First-principles data

Calculations on Co4RhPt3 [Pmm2] with r²SCAN+DMFT at 600 K with a fixed double counting, paramagnetic yield a paramagnet's gap by DMFT of 0.0 eV, a largest instantaneous local moment along one axis by DMFT of 1.71 μB and a paramagnet's largest lasting local moment along one axis by DMFT of 1.06 μB.
Calculations on rhombohedral Ti₁₅MnC₈ [R3m] (double counting: fixed, bands: r2scan, kelvin: 600) with r²SCAN+DMFT at 600 K with a fixed double counting, paramagnetic yield a paramagnet's gap by DMFT of 0.0 eV, a mass enhancement by DMFT of 1.23, a paramagnet's largest lasting local moment along one axis by DMFT of 0.70 μB and a largest instantaneous local moment along one axis by DMFT of 2.09 μB.
Calculations on ZrVFe4 [F-43m] (double counting: fixed, bands: pbesol, kelvin: 600) with PBEsol+DMFT at 600 K with a fixed double counting, paramagnetic yield a paramagnet's gap by DMFT of 0.0 eV, a mass enhancement by DMFT of 2.23, an electronic heat capacity coefficient γ by DMFT, per formula unit of 64.7 mJ/(mol K²), a paramagnet's largest lasting local moment along one axis by DMFT of 0.98 μB and a largest instantaneous local moment along one axis by DMFT of 2.19 μB.
With PBEsol+DMFT at 600 K with a fixed double counting, paramagnetic, we obtain for tetragonal Ni₂Cu₃Au₄ [I4/mmm] (double counting: fixed, bands: pbesol, kelvin: 600) a paramagnet's gap by DMFT of 0.0 eV, a mass enhancement by DMFT of 1.78, an electronic heat capacity coefficient γ by DMFT, per formula unit of 24.6 mJ/(mol K²), a paramagnet's largest lasting local moment along one axis by DMFT of 0.32 μB and a largest instantaneous local moment along one axis by DMFT of 1.02 μB.
Calculations on tetragonal TaMn [P4/nmm] with r²SCAN+DMFT at 600 K with a fixed double counting, paramagnetic yield a paramagnet's gap by DMFT of 0.0 eV, a largest instantaneous local moment along one axis by DMFT of 2.08 μB and a paramagnet's largest lasting local moment along one axis by DMFT of 0.69 μB.
With PBEsol+DMFT at 600 K with a fixed double counting, paramagnetic, we obtain for monoclinic Fe₉Al₁₃Ge₂ [C2/m] (double counting: fixed, bands: pbesol, kelvin: 600) a paramagnet's gap by DMFT of 0.0 eV, a mass enhancement by DMFT of 1.28, an electronic heat capacity coefficient γ by DMFT, per formula unit of 15.0 mJ/(mol K²), a paramagnet's largest lasting local moment along one axis by DMFT of 0.18 μB and a largest instantaneous local moment along one axis by DMFT of 1.65 μB.
Calculations on monoclinic TiFe₃As₄ [Pm] (double counting: fixed, bands: r2scan, kelvin: 600) with r²SCAN+DMFT at 600 K with a fixed double counting, paramagnetic yield a paramagnet's gap by DMFT of 0.0 eV, a paramagnet's largest lasting local moment along one axis by DMFT of 0.76 μB and a largest instantaneous local moment along one axis by DMFT of 1.88 μB.
Calculations on orthorhombic V₂Mn₃Ge [Immm] (double counting: fixed, bands: r2scan, kelvin: 600) with r²SCAN+DMFT at 600 K with a fixed double counting, paramagnetic yield a paramagnet's gap by DMFT of 0.0 eV, a paramagnet's largest lasting local moment along one axis by DMFT of 0.50 μB and a largest instantaneous local moment along one axis by DMFT of 2.01 μB.
With PBEsol+DMFT at 600 K with a fixed double counting, paramagnetic, we obtain for orthorhombic Fe₃NS₂ [Imm2] (double counting: fixed, bands: pbesol, kelvin: 600) a paramagnet's gap by DMFT of 0.0 eV, a paramagnet's largest lasting local moment along one axis by DMFT of 2.62 μB and a largest instantaneous local moment along one axis by DMFT of 2.92 μB.
With PBEsol+DMFT at 600 K with a fixed double counting, paramagnetic, we obtain for orthorhombic La₃Co₄Ni₁₁ [Cmmm] (double counting: fixed, bands: pbesol, kelvin: 600) a paramagnet's gap by DMFT of 0.0 eV, a mass enhancement by DMFT of 2.11, an electronic heat capacity coefficient γ by DMFT, per formula unit of 191.0 mJ/(mol K²), a paramagnet's largest lasting local moment along one axis by DMFT of 0.91 μB and a largest instantaneous local moment along one axis by DMFT of 1.63 μB.
Calculations on orthorhombic Mn₂N₃ [Cmc2₁] (double counting: following, bands: pbesol, kelvin: 600) with PBEsol+DMFT at 600 K, paramagnetic yield a paramagnet's gap by DMFT of 0.0 eV, a mass enhancement by DMFT of 2.60, an electronic heat capacity coefficient γ by DMFT, per formula unit of 46.3 mJ/(mol K²), a paramagnet's largest lasting local moment along one axis by DMFT of 1.10 μB and a largest instantaneous local moment along one axis by DMFT of 2.21 μB.
With r²SCAN+DMFT at 600 K with a fixed double counting, paramagnetic, we obtain for cubic Er₄MgMn [F4̄3m] (double counting: fixed, bands: r2scan, kelvin: 600) (remark: 4f levels left out; 4f moments left out) a paramagnet's gap by DMFT of 0.0 eV, a paramagnet's largest lasting local moment along one axis by DMFT of 2.18 μB and a largest instantaneous local moment along one axis by DMFT of 2.78 μB.